Calculated properties

Calculations on SiAsH in P3m1 with r2SCAN+rVV10 yield a magnetic moment of 0.00 μB per atom.

With r2SCAN+rVV10, we obtain for KGeCl3 in R-3 a cell volume per atom of 29.9 A^3/atom.

Calculations on PtCs2Te2 in Immm, no. 71 with DFT-r2SCAN yield a high-frequency dielectric constant ε_∞ (r2SCAN) of 6.21.

With DFT-r2SCAN, we obtain for Pd3CaB in Pm-3m, no. 221 a density of 7.88 g/cm^3, a ΔE vs. competing phases of 91 meV per atom, a cohesive energy of 4.67 eV atom⁻¹ and a DOS at E_F of 0.78 per eV per atom.